V_O in low-density a-InGaZnO₄ (4.75 g/cm³) / HSE06 (relaxed in HSE06) (remark: a learned potential made the glass; not checked against measurements) / σ_Em,LR over samples, from the deepest site, q = +2 0.13 eV